* an adlayer of atomic O on Si-terminated PtSi(011) (axes b < a < c), 1.58 nm² cell: rev-vdW-DF2 (remark: not checked against measurements; the surface itself rearranges; may be far too high, as forms that rebuild the surface were set aside) E_form per adsorbate (mean, 7.6 nm⁻², O2(g) reference) -2.95 eV, E_form per adsorbate (mean, 10.8 nm⁻², O2(g) reference) -2.82 eV
* adsorbed CN on the Ru/Si-terminated (110) surface of CsCl-type RuSi, 0.97 nm² surface supercell: optB88-vdW//rev-vdW-DF2 (remark: not checked against measurements; the surface itself rearranges; at best metastable in rev-vdW-DF2) adsorbate formation energy, averaged over all adsorbates at 12.3/nm², with respect to CH4(g), NH3(g) and H2(g) 3.15 eV
* adlayer of MoCp on Si-terminated Mo3Si(110), 2.03 nm² surface supercell: optB88-vdW//rev-vdW-DF2 (remark: not checked against measurements) mean reaction energy per adsorbate for forming the adlayer from Mo(s), CH4(g) and H2(g), at 3.9 nm⁻² 4.92 eV
* Ir(211) with an adlayer of N atoms, 1.09 nm² surface supercell: optB88-vdW//rev-vdW-DF2 (remark: the surface itself rearranges; at best metastable in rev-vdW-DF2) E_form per adsorbate (mean, 19.2 nm⁻², N2(g) reference) 0.93 eV
* an adlayer of CH3CH(CH3)O on Si/Ti-terminated Ti5Si3(0001), 1.44 nm² cell: RPBE//rev-vdW-DF2 (remark: not checked against measurements; its magnetic state may differ from rev-vdW-DF2's) adsorbate formation energy, averaged over all adsorbates at 2.1/nm², with respect to CH4(g), H2O(g) and H2(g) 1.02 eV
* adlayer of acac on Si-terminated MnP-type RhSi(011) (axes b < a < c), 1.58 nm² cell, acac: acetylacetonate: optB88-vdW//rev-vdW-DF2 (remark: not checked against measurements) adsorbate formation energy, averaged over all adsorbates at 0.6/nm², with respect to CH4(g), H2O(g) and H2(g) 3.45 eV, adsorbate formation energy, averaged over all adsorbates at 1.3/nm², with respect to CH4(g), H2O(g) and H2(g) 3.44 eV, adsorbate formation energy, averaged over all adsorbates at 1.9/nm², with respect to CH4(g), H2O(g) and H2(g) 3.43 eV, adsorbate formation energy, averaged over all adsorbates at 2.5/nm², with respect to CH4(g), H2O(g) and H2(g) 3.41 eV, adsorbate formation energy, averaged over all adsorbates at 3.2/nm², with respect to CH4(g), H2O(g) and H2(g) 3.66 eV
* adlayer of iPr-amd on Si-terminated CoSi2(111), 1.49 nm² cell, iPr-amd: N,N'-diisopropylacetamidinate: RPBE//rev-vdW-DF2 (remark: not checked against measurements) adsorbate formation energy, averaged over all adsorbates at 0.7/nm², with respect to CH4(g), NH3(g) and H2(g) 8.76 eV, adsorbate formation energy, averaged over all adsorbates at 1.3/nm², with respect to CH4(g), NH3(g) and H2(g) 8.81 eV, adsorbate formation energy, averaged over all adsorbates at 2.0/nm², with respect to CH4(g), NH3(g) and H2(g) 9.41 eV, adsorbate formation energy, averaged over all adsorbates at 2.7/nm², with respect to CH4(g), NH3(g) and H2(g) 10.13 eV
* Si-terminated C49-TiSi2(021) (lattice parameters a < c < b) covered with atomic iodine, 1.36 nm² surface supercell: rev-vdW-DF2 (remark: not checked against measurements) E_form per adsorbate (mean, 0.7 nm⁻², I2(g) reference) -1.70 eV, E_form per adsorbate (mean, 1.5 nm⁻², I2(g) reference) -1.69 eV, E_form per adsorbate (mean, 2.2 nm⁻², I2(g) reference) -1.66 eV, E_form per adsorbate (mean, 2.9 nm⁻², I2(g) reference) -1.59 eV, E_form per adsorbate (mean, 3.7 nm⁻², I2(g) reference) -1.55 eV, E_form per adsorbate (mean, 5.9 nm⁻², I2(g) reference) -1.47 eV
* Rh(211) with an adlayer of Al atoms, 1.07 nm² surface supercell: optB88-vdW//rev-vdW-DF2 (remark: not checked against measurements) integral formation energy per adsorbate at 16.9 nm⁻², Al(s) reference -1.16 eV
* Cl/RuAl(100) adlayer system with atomic Cl on the Al termination, 1.07 nm² surface supercell: RPBE//rev-vdW-DF2 (remark: not checked against measurements; at best metastable in rev-vdW-DF2; a forced packing, past saturation; lies above a mixture of thinner and denser layers in rev-vdW-DF2) E_form per adsorbate (mean, 13.0 nm⁻², Cl2(g) reference) -1.02 eV
* Ni(111) with an adlayer of I atoms, 0.85 nm² surface supercell: rev-vdW-DF2 (remark: not checked against measurements) E_form per adsorbate (mean, 8.3 nm⁻², I2(g) reference) -1.50 eV
* C2H5/RhAl(110), Al/Rh-terminated surface, 1.01 nm² surface supercell: optB88-vdW//rev-vdW-DF2 (remark: not checked against measurements) integral formation energy per adsorbate at 7.9 nm⁻², CH4(g)/H2(g) references 1.69 eV, integral formation energy per adsorbate at 8.9 nm⁻², CH4(g)/H2(g) references 1.90 eV
* N(CH3)2-covered Si-terminated IrSi(011) (cell axes b < a < c), 1.57 nm² surface supercell: RPBE//rev-vdW-DF2 (remark: not checked against measurements; a forced packing, past saturation) adsorbate formation energy, averaged over all adsorbates at 5.7/nm², with respect to CH4(g), NH3(g) and H2(g) 2.71 eV
* Mo(111) with an adlayer of N atoms, 1.2 nm² surface supercell: optB88-vdW//rev-vdW-DF2 E_form per adsorbate (mean, 0.8 nm⁻², N2(g) reference) -1.52 eV, E_form per adsorbate (mean, 5.8 nm⁻², N2(g) reference) -1.57 eV
* HCOO/Ru(0001), 1.02 nm² surface supercell: optB88-vdW//rev-vdW-DF2 adsorbate formation energy, averaged over all adsorbates at 1.0/nm², with respect to H2O(g), CH4(g) and H2(g) 0.54 eV, adsorbate formation energy, averaged over all adsorbates at 4.9/nm², with respect to H2O(g), CH4(g) and H2(g) 0.40 eV, adsorbate formation energy, averaged over all adsorbates at 5.9/nm², with respect to H2O(g), CH4(g) and H2(g) 0.38 eV, adsorbate formation energy, averaged over all adsorbates at 6.9/nm², with respect to H2O(g), CH4(g) and H2(g) 0.37 eV, adsorbate formation energy, averaged over all adsorbates at 7.9/nm², with respect to H2O(g), CH4(g) and H2(g) 0.37 eV, adsorbate formation energy, averaged over all adsorbates at 8.8/nm², with respect to H2O(g), CH4(g) and H2(g) 0.74 eV
* CH-covered Ni/Si-terminated NiSi(010) (b < a < c setting), 1.16 nm² surface supercell: optB88-vdW//rev-vdW-DF2 (remark: not checked against measurements; the surface itself rearranges; lies above a mixture of thinner and denser layers in rev-vdW-DF2) integral formation energy per adsorbate at 11.3 nm⁻², CH4(g)/H2(g) references 1.62 eV